When tetragonal PtAuSn₄ [P4/mmm] is calculated with r2SCAN, the partial DOS of Pt 5d states at EF per eV and Pt atom is 0.24, the partial DOS of Au 5d states at EF per eV and Au atom is 0.11, the partial DOS of Sn 5s states at EF per eV and Sn atom is 0.13 and the partial DOS of Sn 5p states at EF per eV and Sn atom is 0.33.
We ran r2SCAN+U shifted to the HSE06 gap on quadruple perovskite CaCu3Mn4O12 [Im-3] and found that its zero-frequency electronic refractive index is 2.76, its electronic dielectric constant is 7.64, its optical constant n at 589 nm is 3.18, its energy at which direct absorption first reaches 1 per micrometre is 2.19 eV, its computed absorption threshold measured from the band-gap energy is 0.90 eV and its energy at which direct absorption first reaches 10 per micrometre is 2.84 eV.
We ran r2SCAN+U shifted to the HSE06 gap on monoclinic ZnMoF₅ [P2₁/c] and found that its energy at which direct absorption first reaches 1 per micrometre is 4.57 eV, its computed absorption threshold measured from the band-gap energy is 0.78 eV, its energy at which direct absorption first reaches 10 per micrometre is 7.36 eV, its α at 589 nm (direct transitions only) is 0.00 per μm and its maximum theoretical PV efficiency for a 0.5-micrometer-thick absorber (direct absorption only) is 0.0 %.
We ran r2SCAN+U on BeFeF5 [Pnma] and found that its beryllium electric field gradient (Vzz) is -0.021 ×10²¹ V/m², its Be-site field-gradient asymmetry parameter is 0.58, its abs(CQ) for Be is 0.026 MHz, its Be NQR frequency ν_NQR (highest line) is 0.014 MHz, its iron electric field gradient (Vzz) is 0.178 ×10²¹ V/m² and its Fe-site field-gradient asymmetry parameter is 0.29.